DFT results

With DFT (PBEsol), we obtain for MnPd5Ni6 [Pmm2] (remark: doubtful) a net magnetic moment of 0.7 μB per atom.
With DFT (PBEsol), we obtain for a (110)-oriented tetragonal Ti3Au5 surface [P4/mmm, tetragonal] (4.8 Å film) a net magnetic moment of 0.3 μB per atom.
Calculations on a film with its surfaces parallel to the (10-10) planes of Ba2TiMnSe6 (about 12 Å thick) with hybrid DFT (HSE06) (remark: not the ground state) yield a net magnetic moment of 0.3 μB per atom.
Calculations on a nanosheet of monoclinic NbFeS5 [P2_1/m, monoclinic] (1 layer) with rVV10 yield a net magnetic moment of 0.2 μB per atom.
Calculations on a (010)-oriented monoclinic CeY3S6 surface [P2_1/m, monoclinic] (7.8 Å film) with DFT (PBEsol) yield a net magnetic moment of 0.1 μB per atom.
With DFT (PBEsol), we obtain for orthorhombic FeNi6 [Immm, orthorhombic] a net magnetic moment of 0.9 μB per atom.
Calculations on ErSeI [Pmmn] with HISS (remark: not the ground state) yield a net magnetic moment of 1.0 μB per atom.
With hybrid DFT (HSE06), we obtain for rhombohedral Fe4CoGa2 [R-3m, rhombohedral] a net magnetic moment of 1.8 μB per atom.